[transition-state theory on rev-vdW-DF2//r2SCAN+rVV10] methylated amorphous SiO2 (a model of SiOCH), with 2.8 Si-CH3 and 1.4 OH per nm², reaction Ru(acac)2(CO)2 → Ru(acac)2(CO)* + CO (Ru(acac)2(CO)2 = bis(acetylacetonato)dicarbonylruthenium), 1.45 nm² cell, gas at 10 Pa (remark: this method missed its lab check on sticking probabilities; one patch of a glass that a learned potential made; the slab may have a lower form; with estimated vibrations): lg(r_net / s⁻¹) per site, competing pathways excluded, T = 150 °C = -14.6, lg(r_net / s⁻¹) per site, competing pathways excluded, T = 250 °C = -12.4, lg(r_net / s⁻¹) per site, competing pathways excluded, T = 350 °C = -10.9, lg(r_net / s⁻¹) per site, competing pathways excluded, T = 450 °C = -9.8
[DD-PBE0 on HSE06 geometries] monoclinic InGaZnO₄ [P2/m, no. 10], Si-vacancy pair (SiGa–VZn), Ga and Zn ordered in rows, charge 0, spin 1/2, about C1 symmetry, nucleus: Ga with 4 O at 1.83 to 1.88 Å, 2.45 Å from the atom with the most spin (remark: this charge is never the stable one; the isotropic part lacks core polarization): isotropic hyperfine parameter a(⁶⁹Ga) = -50.9 MHz, anisotropic part (A∥ − a_iso)/2 of the ⁶⁹Ga hyperfine interaction = 0.94 MHz
[r2SCAN on HSE06 geometries] diamond cubic Si [Fd-3m], Sn on Si's site next to a vacancy of Si, charge +1, spin 1/2, about C2h symmetry, nucleus: Si with 3 Si at 2.35 to 2.39 Å and 1 Sn at 2.87 Å, with the most spin, mean of 2 alike (remark: sensitive to the k-mesh): N↑ − N↓ in the atom's Voronoi cell = 0.185 electrons
[DFT-r2SCAN] baddeleyite-type HfO₂, substitutional As impurity at the Hf site (AsHf), net spin 1 μB at charge -2 and 0 μB at charge -3 (remark: one charge is never the lowest (negative U); the same atoms are lower as another defect; the host also self-traps holes; such values missed their lab check): 0 K emission peak width (FWHM) for capture of a VBM hole by the -3 charge state = 0.48 eV
[transition-state theory on rev-vdW-DF2//r2SCAN+rVV10] bare Ru(0001) surface, H2 adsorbed on a full inhibitor layer of acetic acid (bound by AcOH → C2H3O2* + ½ H2; 7.6 per nm²), 1.57 nm² cell, gas at 10 Pa (remark: r2SCAN+rVV10 missed its lab check on layers' densities and losses; includes a rearrangement of the surface): log10(θ) at adsorption-desorption equilibrium for the intact molecule, 250 °C, reactions ignored = -11.1